DFT results

Pd2NiAu (P4/mmm), (110) surface, 7.9 Å film / DFT (r2SCAN) / surface energy: 1.57 J/m2
CrMn<sub>2</sub>Si (Fm-3m), (110) facet, 5.9 Å film / DFT-LDA (remark: doubtful: it includes the strain energy of another functional's geometry) / surface energy: 3.27 J/m2
Ca<sub>2</sub>Pt<sub>2</sub>In (C2/c), (100) facet, 19.3 Å film / optB88-vdW (remark: doubtful: it includes the strain energy of another functional's geometry) / surface energy: 1.13 J/m2
trirutile-type nickel(II) antimonate, (100) facet, 9.3 Å film / HISS (remark: doubtful: it includes the strain energy of another functional's geometry) / surface energy: 1.55 J/m2
CaRhSn<sub>2</sub> (Cmcm), (001) facet, 7.5 Å film / MACE-MPA-0 (machine-learned potential) / surface energy: 0.80 J/m2
FeIr2 (P-3m1), (11-20) surface, 4.0 Å film / MACE-MPA-0 (machine-learned potential) / surface energy: 2.69 J/m2
CaRu<sub>2</sub>As<sub>2</sub> (I4/mmm), (100) facet, 6.2 Å film / DFT (PBEsol) / surface energy: 1.65 J/m2
Co2P2O7 (C2/m), (110) surface, 10.0 Å film / DFT (PBEsol) / surface energy: 0.34 J/m2
ordered In<sub>0.4</sub>Al<sub>0.6</sub>P<sub>0.6</sub>Sb<sub>0.4</sub> (R3m), (11-20) facet, 6.2 Å film / DFT-LDA (remark: doubtful: it includes the strain energy of another functional's geometry) / surface energy: 0.71 J/m2
Ti<sub>4</sub>FePd<sub>3</sub> (P4/mmm), (110) facet, 4.0 Å film / EAM (force field) / surface energy: 1.61 J/m2
BaRuZnP (P4/nmm), (100) facet, 7.9 Å film / PET-OMAD-S (machine-learned potential) / surface energy: 0.75 J/m2
Ba<sub>4</sub>CaZn (P4/mmm), (101) facet, 8.0 Å film / PET-OMat-S (machine-learned potential) / surface energy: 0.28 J/m2
Mg<sub>4</sub>RhNi (I422), (100) facet, 9.3 Å film / TM (remark: doubtful: it includes the strain energy of another functional's geometry) / surface energy: 1.64 J/m2
K<sub>2</sub>S<sub>2</sub>O<sub>5</sub> (P2<sub>1</sub>/m), (010) facet, 6.1 Å film / DFT (r2SCAN) / surface energy: 0.30 J/m2
PdAuIn (R-3m), (11-20) facet, 8.8 Å film / HSEsol+SOC (remark: doubtful: it includes the strain energy of another functional's geometry) / surface energy: 0.91 J/m2
La<sub>3</sub>AgAl<sub>3</sub>Ge<sub>2</sub> (P-62m), (10-10) facet, 6.3 Å film / HSE03 (remark: doubtful: it includes the strain energy of another functional's geometry) / surface energy: 0.96 J/m2
WInO<sub>4</sub> (Cmmm), (010) facet, 10.5 Å film / HSEsol (remark: doubtful: it includes the strain energy of another functional's geometry) / surface energy: 0.93 J/m2
FrLuSe<sub>2</sub> (R-3m), (11-20) facet, 8.2 Å film / DFT (PBEsol) / surface energy: 0.45 J/m2
Mg3PdIn (C2/m), (001) surface, 8.7 Å film / DFT (PBEsol) / surface energy: 0.80 J/m2
Y4RhNi (C2/c), (010) surface, 13.1 Å film / DFT (PBEsol) / surface energy: 0.95 J/m2
Mg<sub>2</sub>Pt<sub>4</sub>Pd<sub>2</sub>B (I4/mmm), (101) facet, 4.6 Å film / PET-OMAD-S (machine-learned potential) / surface energy: 1.59 J/m2
ordered Mg<sub>0.4</sub>Cd<sub>0.6</sub>Se<sub>0.6</sub>Te<sub>0.4</sub> (R3m), (11-20) facet, 4.4 Å film / PET-MAD-S 1.6 (machine-learned potential) / surface energy: 0.30 J/m2
V8Ru (I4/mmm), (101) surface, 5.6 Å film / PET-OMat-S (machine-learned potential) / surface energy: 2.77 J/m2
CsLaSTe (R3m), (11-20) facet, 4.5 Å film / DFT (PBEsol) / surface energy: 0.37 J/m2
hafnium diantimonide (Pnnm), (010) facet, 11.2 Å film / MACE-MPA-0 (machine-learned potential) / surface energy: 0.63 J/m2
Ir<sub>8</sub>Pd (I4/mmm), (001) facet, 3.8 Å film / BEEF-vdW (remark: doubtful: it includes the strain energy of another functional's geometry) / surface energy: 2.69 J/m2
TiAgIn (C2/m), (100) facet, 14.3 Å film / DFT-LDA (remark: doubtful: it includes the strain energy of another functional's geometry) / surface energy: 1.47 J/m2
ordered Ba<sub>0.5</sub>Ca<sub>0.5</sub> (P4/nmm), (110) facet, 9.9 Å film / PET-OMat-S (machine-learned potential) / surface energy: 0.26 J/m2
Ga<sub>2</sub>STe<sub>2</sub> (Imm2), (100) facet, 6.2 Å film / DFT (r2SCAN) / surface energy: 0.37 J/m2
ZrSb (Cmcm), (010) facet, 15.6 Å film / DFT (r2SCAN) / surface energy: 0.92 J/m2
La<sub>3</sub>Rh<sub>2</sub>CuIn<sub>3</sub> (P-62m), (10-10) facet, 6.5 Å film / hybrid DFT (HSE06) (remark: doubtful: it includes the strain energy of another functional's geometry) / surface energy: 1.05 J/m2
Zr<sub>3</sub>Ru<sub>2</sub>Si<sub>4</sub> (C2/m), (010) facet, 4.0 Å film / PET-MAD-S 1.6 (machine-learned potential) / surface energy: 2.14 J/m2